Calculated properties

With GGA-PBEsol, we obtain for L10 FeNi (110) (5.2 Å thin film) a magnetic moment of 1.77 μ_B/atom.
With LDA, we obtain for the (11-20) surface of LaNdO3 [P3m1] (3.8 Å film) a magnetic moment of 0.60 μ_B/atom.
With r²SCAN, we obtain for fcc cobalt metal a magnetic moment of 1.87 μ_B/atom. Experimentally, it has a saturation moment per atom of 1.74 μB (fcc, saturation magnetization).
With vdW-DF-C09, we obtain for BaFe2O8P2 (100) [P-1, #2] (12.1 Å thin film) a magnetic moment of 0.62 μ_B/atom.
Calculations on SSe3SnV [Cm, #8] with PBE+D3(BJ) yield a magnetic moment of 0.10 μ_B/atom.
Calculations on dipraseodymium trioxide [P-3m1, #164] with HSE yield a magnetic moment of 0.80 μ_B/atom.
Calculations on the (110) surface plane of rokühnite (Cl2FeH4O2) (11.5 Å thin film) with GGA-PBE yield a magnetic moment of 0.44 μ_B/atom.
With GGA-PBE, we obtain for CoPd (10-10) [R-3m, #166] (3.8 Å thin film) a magnetic moment of 1.19 μ_B/atom.
Calculations on CoNiSi (110) [F-43m, #216] (5.7 Å thin film) with GGA-PBE yield a magnetic moment of 0.52 μ_B/atom.
With GGA-PBE, we obtain for the (010) surface of CrAs [Pnma] (7.2 Å film) a magnetic moment of 1.34 μ_B/atom.
Calculations on CdFeO2 [I4122, #98] with GGA-PBE yield a magnetic moment of 0.71 μ_B/atom.
With GGA-PBEsol, we obtain for CoFe [R-3m, #166] a magnetic moment of 1.93 μ_B/atom. In experiments on CoFe (CsCl type (B2), Pm-3m), the saturation moment per atom is 2.35 μB (atomically ordered).
Calculations on CoCuFe2 (110) [Pmmm, #47] (4.2 Å thin film) with GGA-PBEsol yield a magnetic moment of 1.85 μ_B/atom.
With LDA (VWN), we obtain for the (010) surface of NbMnP [Pnma] (7.1 Å film) a magnetic moment of 0.40 μ_B/atom.
Calculations on AsFe2I (11-20) [P-6m2, #187] (7.5 Å thin film) with GGA-PBE yield a magnetic moment of 1.25 μ_B/atom.
Calculations on LiMnPd2 (110) [Fm-3m, #225] (8.5 Å thin film) with r²SCAN yield a magnetic moment of 1.19 μ_B/atom.